Simulation summary

Calculations on the gas-phase ligand exchange GaH2(CH3) + AlH3 → GaH3 + AlH2(CH3) with ωB97X-D3(BJ) yield a length of the first reactant's gallium–carbon bond undergoing reaction of 1.96 Å, a Mayer bond order of the reacting Ga-C bond in the first reactant of 1.04, a Ga partial charge in the first reactant (Hirshfeld scheme) of 0.43 e, a r(Al-H) for the reacting bond of reactant 2 of 1.59 Å, a BO_Mayer(Al–H) of the reacting bond in reactant 2 of 0.95 and a q_Hirshfeld(Al) in reactant 2 of 0.49 e.